laurionite-type HPbOI, (010) facet, slab thickness = 8.3 Å by vdW-DF-C09 => EA 2.46 eV
Ni2B in I4/mcm, tetragonal, point defect Ge_{Ni}, 1/16 substitution by HSE06 => DOS near EF (about ±0.4 eV) 0.307 states/eV per atom
NbIr in P4/mmm, Mn substituting for Nb, 1 in 16 by r²SCAN => lattice parameter a 2.852 angstrom, c-axis length 3.852 angstrom, mean distance between the dopant and its 12 nearest neighbours 2.714 angstrom, lattice volume change on a per-atom basis -1.070 %
ordered Hf0.25Zr0.5Ti0.25O2 in Imm2, orthorhombic by LDA (remark: doubtful: it includes the strain energy of another functional's geometry) => formation energy referenced to the Immm phases of Hf3TiO8 and Zr3TiO8 -0.693 meV per atom